DFT results

## dried amorphous SiO2, with strained, exposed Si and 1.4 free OH per nm², C atom (bonded to 3 H and Si; C-Si 1.85 Å) of intact adsorbed SiMe3(NMe2), coverage 0.69 per nm²
r2SCAN ΔSCF on r2SCAN+rVV10 geometries results
remark: its lab check passed, but had no case like this; one small patch, and a learned potential made the glass; the surface is metastable, as it has a lower form
core-level C 1s binding energy (from the vacuum level of the adsorbate-free surface, calibrated to one measured line): 289.83 eV

## O-covered Mo(110) (0.50 ML, threefold sites, 2×1), C atom (bonded to H, O and C, and to 2 Mo of the surface) of intact adsorbed butanal, at a coverage of 0.89/nm²
r2SCAN ΔSCF on r2SCAN+rVV10 geometries results
remark: its lab check passed, but had no case like this
core-level C 1s binding energy (from the Fermi level, calibrated to one measured line): 284.83 eV

## bare (0001) surface of α-Al2O3, C atom (bonded to H, 2 C and Ru; one of 10 alike) of intact adsorbed RuCp2, at a coverage of 0.73/nm²
HSE06 ΔSCF on r2SCAN+rVV10 geometries results
remark: its lab check passed, but had no case like this
core-level C 1s binding energy (from the vacuum level of the adsorbate-free surface, calibrated to one measured line): 290.40 eV

## bare, unpassivated amorphous InGaZnO4, C atom (bonded to H, 2 C and Mg; one of 2 alike) of intact adsorbed MgCp2, at a coverage of 0.86/nm²
HSE06 ΔSCF on r2SCAN+rVV10 geometries results
remark: its lab check passed, but had no case like this; one small patch, and a learned potential made the glass; partly dissociated, with a bond stretched by over 18%; at best metastable, as a reacted form is lower
core-level C 1s binding energy (from the vacuum level of the adsorbate-free surface, calibrated to one measured line): 289.63 eV

## (-111)-oriented monoclinic HfO2 after surface hydroxylation (2.3 × 10¹⁴ terminal and 2.3 × 10¹⁴ bridging OH groups/cm²), C atom (in C5H9O2; bonded to 2 O and C) of reacted tBuCOOH (split into C5H9O2 (on Hf) and H (on O)), at a coverage of 0.76/nm²
HSE06 ΔSCF on r2SCAN+rVV10 geometries results
remark: its lab check passed, but had no case like this; other products may be lower; less sure, as electrons probably drifted into a level that the hole pulls down
core-level C 1s binding energy (from the vacuum level of the adsorbate-free surface, calibrated to one measured line): 293.85 eV

## Ir(111)-(2×2)-O (θ = 1/4, fcc sites), C atom (in C6H14NSi; bonded to 3 H and C; one of 4 alike) of reacted SiH3(NiPr2) (split into C6H14NSi (on Ir and O), 2 × H (on Ir) and OH (with O from the slab, with no bond to the surface)), at a coverage of 0.98/nm²
PBEsol ΔSCF on r2SCAN+rVV10 geometries results
remark: its lab check passed, but had no case like this; other products may be lower
core-level C 1s binding energy (from the Fermi level, calibrated to one measured line): 283.74 eV

## bare Si(100) in the p(2×2) buckled-dimer reconstruction, C atom (in CH3Cl2Si; bonded to 3 H and Si) of reacted SiMeCl3 (split into CH3Cl2Si (on Si) and Cl (on Si)), at a coverage of 0.85/nm²
r2SCAN ΔSCF on r2SCAN+rVV10 geometries results
remark: its lab check passed, but had no case like this; other products may be lower
core-level C 1s binding energy (from the vacuum level of the adsorbate-free surface, calibrated to one measured line): 289.43 eV

## uncovered (0001) face of ruthenium, C atom (in C2H5; bonded to 3 H and C) of reacted EtI (split into C2H5 (on Ru) and I (on Ru)), at a coverage of 0.99/nm²
r2SCAN ΔSCF on r2SCAN+rVV10 geometries results
remark: its lab check passed, but had no case like this; other products may be lower
core-level C 1s binding energy (from the Fermi level, calibrated to one measured line): 284.37 eV

## bare (001) surface of C54-TiSi2, C atom (bonded to 3 H and C) of intact adsorbed GaEt3, at a coverage of 0.64/nm²
r2SCAN ΔSCF on r2SCAN+rVV10 geometries results
remark: its lab check passed, but had no case like this; the thin slab distorts; the surface is metastable, as it has a lower form; at best metastable, as a reacted form is lower
core-level C 1s binding energy (from the Fermi level, calibrated to one measured line): 285.05 eV

## β-Si3N4(0001) slab terminated by 6.0 NH2 and 6.0 NH per square nanometer of surface, C atom (bonded to 3 H and Ga; one of 3 alike) of intact adsorbed GaMe3, at a coverage of 0.67/nm²
HSE06 ΔSCF on r2SCAN+rVV10 geometries results
remark: its lab check passed, but had no case like this
core-level C 1s binding energy (from the vacuum level of the adsorbate-free surface, calibrated to one measured line): 287.20 eV